Simulation summary

Q: What does PET-OMAD-S (machine-learned potential) give for Sr2PtZn [R3m]?
A: The bulk modulus is 32 GPa.

Q: What does PET-MAD-S 1.6 (machine-learned potential) give for Ba2CaSnSe2S2 [P2/m]?
A: The bulk modulus is 46 GPa.

Q: What does PBEsol give for Be3Mg5S6Se2 [P3m1, No. 156]?
A: The bulk modulus is 64 GPa.

Task: estimate the r2SCAN result for Pb2HgSeS2 [C2/c, No. 15].
Answer: bulk modulus 33 GPa

Q: What does PET-OMat-S (machine-learned potential) give for SrCaMgSe3 [C2/c]?
A: The bulk modulus is 47 GPa.

Task: estimate the PET-MAD-S 1.6 (machine-learned potential) result for Zr3NbPd8 [C2/m, No. 12].
Answer: bulk modulus 151 GPa

Task: estimate the LDA result for ordered SrBr0.5Cl1.5 [P-4m2, No. 115].
Answer: bulk modulus 43 GPa

Task: estimate the PBEsol result for Ta3TiV2C6 [P3m1, No. 156].
Answer: bulk modulus 320 GPa

Q: What does PET-OMat-S (machine-learned potential) give for LiTaIrGa [F-43m, No. 216]?
A: The bulk modulus is 183 GPa.

Q: What does PET-OMAD-S (machine-learned potential) give for ordered W0.5Mo0.5Pt [I4/mmm, No. 139]?
A: The bulk modulus is 294 GPa.

Q: What does PET-MAD-S 1.6 (machine-learned potential) give for Pb4C3Ge [I-42m, No. 121]?
A: The bulk modulus is 69 GPa.

Task: estimate the PET-OMAD-S (machine-learned potential) result for La3YSe4 [Pm-3m, No. 221].
Answer: bulk modulus 64 GPa

Q: What does MACE-MPA-0 (machine-learned potential) give for ordered Hf0.75Zr0.25AuAl [Imm2, No. 44]?
A: The bulk modulus is 132 GPa.

Q: What does PBEsol give for CaYZn2Ge2 [P-3m1, No. 164]?
A: The bulk modulus is 67 GPa.

Task: estimate the WC result for ordered Sc3Sn0.5Si0.5O [Fm-3m, No. 225].
Answer: bulk modulus 113 GPa

Task: estimate the PBEsol result for TlMnF6 [R-3, No. 148].
Answer: bulk modulus 4 GPa

Task: estimate the r2SCAN result for SrCdF4 [I41/a, No. 88].
Answer: bulk modulus 61 GPa

Task: estimate the PBEsol result for LaY2LuO6 [P3m1, No. 156].
Answer: bulk modulus 145 GPa

Q: What does PET-MAD-S 1.6 (machine-learned potential) give for Zr2TiN [Immm, No. 71]?
A: The bulk modulus is 122 GPa.

Task: estimate the Stillinger-Weber (force field) result for ordered Cd0.75Hg0.25S0.75Se0.25 [Pm, No. 6].
Answer: bulk modulus 60 GPa

Q: What does MACE-MPA-0 (machine-learned potential) give for BaMgZnGa2 [I-4m2]?
A: The bulk modulus is 36 GPa.

Q: What does PBEsol give for Mo2Pd5Ir [Amm2]?
A: The bulk modulus is 257 GPa.

Q: What does PBEsol give for TaVNbRu [Imma, No. 74]?
A: The bulk modulus is 233 GPa.

Task: estimate the PBEsol result for PbSiO4 [C2221].
Answer: bulk modulus 17 GPa

Q: What does PET-MAD-S 1.6 (machine-learned potential) give for TiAlC [P4/nmm]?
A: The bulk modulus is 159 GPa.

Q: What does PET-OMat-S (machine-learned potential) give for ordered Sc0.5In0.25Al0.25N [P2/m, No. 10]?
A: The bulk modulus is 194 GPa.

Q: What does PET-OMAD-S (machine-learned potential) give for BaCaAuP [F-43m]?
A: The bulk modulus is 49 GPa.

Q: What does SevenNet-l3i5 (machine-learned potential) give for Mg4Ag3Ga [P4/mmm, No. 123]?
A: The bulk modulus is 57 GPa.

Q: What does HSE06 give for Sr2SnGaSi [Pm, No. 6]?
A: The bulk modulus is 40 GPa.

Task: estimate the MACE-MPA-0 (machine-learned potential) result for Zr4AuCu [Cmmm, No. 65].
Answer: bulk modulus 118 GPa

Q: What does PBEsol give for Mg2Ta2O7 [C2/m]?
A: The bulk modulus is 107 GPa.

Q: What does rVV10 give for Ga2SnI6 [R3]?
A: The bulk modulus is 14 GPa.